AlInIr₆ [P4/mmm], neutral In vacancy defect, 32-atom cell, from the pure elements by DFT-HSE06 (remark: doubtful: it includes the strain energy of another functional's geometry) → defect formation energy 2.93 eV
GaNbF₆ [P312], neutral interstitial O, 24-atom cell, from the pure elements by DFT-r2SCAN (remark: doubtful: it includes the strain energy of another functional's geometry) → defect formation energy -2.80 eV
As₂SSe₂ [R3̄m], neutral As-on-S antisite, 35-atom cell, from the pure elements by DFT (LDA) (remark: doubtful: it includes the strain energy of another functional's geometry) → defect formation energy 1.71 eV
CuPd [R3̄m], neutral Cu vacancy defect, 32-atom cell, Pd-rich by DFT-HSE06 (remark: doubtful: it includes the strain energy of another functional's geometry) → defect formation energy 0.91 eV
TaHf₄C₅ [R3̄m], neutral C vacancy defect (site 1 of 3), 30-atom cell, from the pure elements by optB88-vdW (remark: doubtful: it includes the strain energy of another functional's geometry) → defect formation energy 1.72 eV
TiPtS2Se2 [Pm], neutral Se-on-Pt antisite, 24-atom cell, from the pure elements by MS0 (remark: doubtful: it includes the strain energy of another functional's geometry) → defect formation energy 2.21 eV
SnInAuZr [Pmmm], neutral In vacancy defect, 32-atom cell, from the pure elements by DFT-HSE06 (remark: doubtful: it includes the strain energy of another functional's geometry) → defect formation energy 0.50 eV
KC₂N₂I [C2/m], neutral K vacancy defect, 24-atom cell, from the pure elements by SevenNet-0 (machine-learned potential) → defect formation energy 2.95 eV
RhCo3 [P63/mmc], neutral C interstitial, 24-atom cell, Co-rich by vdW-DF (remark: doubtful: it includes the strain energy of another functional's geometry) → defect formation energy 1.32 eV
Pt₃Mo₇W₂ [Pm], neutral Pt-on-Mo antisite (site 1 of 4), 24-atom cell, from the pure elements by DFT-r2SCAN (remark: doubtful: it includes the strain energy of another functional's geometry) → defect formation energy -0.84 eV
AuPdZr₂ [P4/mmm], neutral Au-on-Pd antisite, 32-atom cell, from the pure elements by DFT-HSE06 (remark: doubtful: it includes the strain energy of another functional's geometry) → defect formation energy 0.44 eV
GaAu₂Mg₃Ca₂ [Cm], neutral Au vacancy defect (next to 3 Ca, 1 Ga and 5 Mg), 48-atom cell, from the pure elements by DFT-HSE06 (remark: doubtful: it includes the strain energy of another functional's geometry) → defect formation energy 2.06 eV
Zn₃PtRhIrY₃ [P3], neutral Y vacancy defect, 27-atom cell, from the pure elements by DFT-PBEsol → defect formation energy 3.90 eV
Cs3PoSe [P-6], neutral Se-on-Po antisite (site 2 of 2), 30-atom cell, from the pure elements by DFT-PBEsol → defect formation energy -0.37 eV
PdTe [R3̄m], neutral Te vacancy defect, 28-atom cell, Te-rich by r2SCAN+rVV10 (remark: doubtful) → defect formation energy 1.57 eV
Ga₂Zn₂Ca₂Sr [R3̄m], neutral Ga interstitial, 28-atom cell, from the pure elements by DFT-r2SCAN → defect formation energy -0.22 eV
Al₂NbTa [P4/mmm], neutral Nb-on-Ta antisite, 32-atom cell, from the pure elements by DFT-PBEsol → defect formation energy -0.15 eV
Zn₄HfSc₃ [P4/mmm], neutral Sc vacancy defect (site 1 of 2), 32-atom cell, from the pure elements by PET-OMat-S (machine-learned potential) → defect formation energy 2.01 eV
BaSe₃ [Pc], neutral Se vacancy defect (site 2 of 3), 32-atom cell, Se-rich by DFT-HSE06 (remark: doubtful: it includes the strain energy of another functional's geometry) → defect formation energy 0.42 eV
La₂Mg₆Si₃ [P31m], neutral Si vacancy defect, 66-atom cell, from the pure elements by PET-OMat-S (machine-learned potential) → defect formation energy 1.41 eV
Cd3Zn3S4Se2 [P1], neutral Se-on-S antisite (site 1 of 2), 36-atom cell, from the pure elements by PET-OMat-S (machine-learned potential) → defect formation energy 0.15 eV
hexagonal Rb₂GeF₆ [P6₃mc], neutral Rb interstitial, 36-atom cell, from the pure elements by DFT-HSE06 (remark: doubtful: it includes the strain energy of another functional's geometry) → defect formation energy 2.29 eV
HfLaGe₃ [P6₃/mmc], neutral Hf vacancy defect, 30-atom cell, from the pure elements by DFT-PBEsol → defect formation energy 2.45 eV
Al₄As₃Sb [Amm2], neutral Sb vacancy defect, 48-atom cell, from the pure elements by r2SCAN+rVV10 → defect formation energy 3.23 eV